Simulation summary

At the r2SCAN with a full core hole level, an O atom (neighbours Ga at 1.95 Å (which has 4 O), Ga at 1.95 Å (4 O), In at 2.25 Å (5 O), Zn at 2.32 Å (4 O); 1.58 Å from the defect) at an O vacancy (charge +2; the missing O was bonded to 1 In, 1 Ga and 1 Zn; nearest metals Ga at 1.9 Å, Zn at 2.1 Å, In at 3.0 Å, In at 3.1 Å and In at 3.4 Å) in a-In–Ga–Zn–O with cation ratio In:Ga:Zn = 1:2:1 (remark: such values missed their lab check; a learned potential made the glass; the structure isn't a minimum in HSE06; includes a lasting rearrangement of the glass) shows an O K-edge absorption onset shift relative to the same atom without the defect of 0.32 eV and a defect-induced shift of the same atom's O K-edge absorption centroid of -0.42 eV. At the r2SCAN with half a core hole level, an O atom (neighbours Zn at 1.88 Å (which has 3 O), Zn at 1.99 Å (4 O), Zn at 2.14 Å (4 O), In at 2.20 Å (6 O); 3.05 Å from the defect) at an O vacancy (charge +2; the missing O was bonded to 4 Zn; nearest metals Zn at 2.0 Å, Zn at 2.1 Å, Zn at 2.3 Å, Zn at 2.5 Å and Zn at 3.5 Å) in amorphous In-Zn oxide (In:Zn = 1:2) (remark: such values missed their lab check; a learned potential made the glass; includes a lasting rearrangement of the glass) shows an O K-edge absorption onset shift relative to the same atom without the defect of -0.66 eV and a defect-induced shift of the same atom's O K-edge absorption centroid of -0.04 eV. According to r2SCAN with half a core hole, a hydroxyl's O at interstitial H (charge +1) in a-In–Ga–Zn–O with cation ratio In:Ga:Zn = 2:1:2 (remark: such values missed their lab check; a learned potential made the glass; some sites aren't minima in HSE06; some sites include a lasting rearrangement of the glass) has a chemical shift of the O K-edge NEXAFS onset from the same atom's defect-free value, mean across the 6 sites with 2 In and 1 Zn in the first coordination shell of 2.06 eV, a chemical shift of the O K-edge NEXAFS onset from the same atom's defect-free value, mean across the 4 sites with 1 In and 1 Zn in the first coordination shell of 1.72 eV, a chemical shift of the O K-edge NEXAFS onset from the same atom's defect-free value, mean across the 4 sites with 1 In and 2 Zn in the first coordination shell of 2.25 eV, a site-averaged oxygen K-edge X-ray absorption centroid shift (28 sites, each referenced to the same atom without the defect) of 1.48 eV, a lowest value over 28 sites of the oxygen K-edge X-ray absorption centroid shift, referenced to the same atom without the defect of 0.99 eV and an O K-edge absorption centroid shift relative to the same atom without the defect, maximum over 28 sites of 2.06 eV.